According to r2SCAN, an O atom (bonded to 2 In, 1 Ga and 1 Zn at 1.89 to 2.26 Å) in low-density non-crystalline InGaZnO4 (mass density 5.53 g/cm³) (pristine structure from quench run 7) (remark: such values missed their lab check; a learned potential made the glass) has a quadrupole coupling C_Q of ¹⁷O of -2.16 MHz and a field-gradient asymmetry η of 0.35.